Simulation summary

compound  symmetry  system  functional  remark  result
MoNaO<sub>2</sub>  R-3m  (11-20) slab, 7.1-Å-thick slab  r²SCAN  -  ⟨d<sub>NN</sub>⟩ 2.104 Å; extent of the slab's atomic coordinates along the surface normal 6.338 Å; minimum distance between any two atoms 1.984 Å
ordered Hf<sub>0.5</sub>Ti<sub>0.5</sub>N  P4/mmm  (110) slab, 4.4-Å-thick slab  GGA-PBEsol  -  ⟨d<sub>NN</sub>⟩ 2.112 Å; extent of the slab's atomic coordinates along the surface normal 2.317 Å; minimum distance between any two atoms 2.094 Å
CrAlB3  Cm  (010) surface, 8.8 Å film  GGA-PBEsol  doubtful  ⟨d<sub>NN</sub>⟩ 1.899 Å; extent of the slab's atomic coordinates along the surface normal 7.751 Å; minimum distance between any two atoms 1.657 Å
monoclinic trinickel tetraselenide  -  (001) slab, 15.8-Å-thick slab  r²SCAN  -  ⟨d<sub>NN</sub>⟩ 2.347 Å; extent of the slab's atomic coordinates along the surface normal 15.24 Å; minimum distance between any two atoms 2.248 Å
B2CSe  R3m  sheet, 4 layers  rev-vdW-DF2  -  ⟨d<sub>NN</sub>⟩ 1.745 Å; thickness d from the bottommost to the topmost atom 20.61 Å; average interlayer distance d 5.931 Å
CeAgSb2  P4/nmm  (100) surface, 4.4 Å film  GGA-PBEsol  -  ⟨d<sub>NN</sub>⟩ 2.864 Å; extent of the slab's atomic coordinates along the surface normal 3.617 Å; minimum distance between any two atoms 2.726 Å
marcasite iron ditelluride  -  (001) slab, 3.8-Å-thick slab  GGA-PBEsol  doubtful  ⟨d<sub>NN</sub>⟩ 2.379 Å; extent of the slab's atomic coordinates along the surface normal 2.545 Å; minimum distance between any two atoms 2.379 Å
delta-AuSn  P63/mmc  (10-10) surface, 7.5 Å film  GGA-PBEsol  -  ⟨d<sub>NN</sub>⟩ 2.777 Å; extent of the slab's atomic coordinates along the surface normal 5.789 Å; minimum distance between any two atoms 2.768 Å
GaAlInAs<sub>3</sub>  C222<sub>1</sub>  (110) slab, 5.5-Å-thick slab  GGA-PBEsol  -  ⟨d<sub>NN</sub>⟩ 2.457 Å; extent of the slab's atomic coordinates along the surface normal 4.229 Å; minimum distance between any two atoms 2.410 Å
chalcopyrite CuBS<sub>2</sub>  -  (110) slab, 5.3-Å-thick slab  GGA-PBEsol  -  ⟨d<sub>NN</sub>⟩ 1.948 Å; extent of the slab's atomic coordinates along the surface normal 4.298 Å; minimum distance between any two atoms 1.791 Å
TiW<sub>2</sub>Ta<sub>2</sub>C<sub>5</sub>  I4/mmm  (110) slab, 8.8-Å-thick slab  GGA-PBEsol  -  ⟨d<sub>NN</sub>⟩ 2.086 Å; extent of the slab's atomic coordinates along the surface normal 6.749 Å; minimum distance between any two atoms 1.983 Å
Ti<sub>2</sub>CN  R-3m  (11-20) slab, 9.0-Å-thick slab  r²SCAN  -  ⟨d<sub>NN</sub>⟩ 2.051 Å; extent of the slab's atomic coordinates along the surface normal 7.613 Å; minimum distance between any two atoms 1.994 Å